Computed values

EuThSi2O7 [C2]
functional: HSE06 hybrid DFT
computed VBM–CBM gap: 2.40 eV

AgAl2ITe3 [Cm]
functional: HSE06 hybrid DFT
computed VBM–CBM gap: 2.05 eV